Computed values

- a single Cu adatom at an A step (with a square microfacet), with Ag in every second site of its edge, of Cu(111): transition-state theory on RPBE with r2SCAN+rVV10's prefactor (remark: the same calculation in r2SCAN+rVV10 missed its lab check on barriers; the added element's arrangement is assumed) jump rate per path over the step edge to the lower terrace at 25 °C 76 s⁻¹, jump rate per path over the step edge to the lower terrace at 100 °C 10000 s⁻¹, jump rate per path over the step edge to the lower terrace at 250 °C 2.6e+06 s⁻¹, jump rate per path over the step edge to the lower terrace at 400 °C 5.8e+07 s⁻¹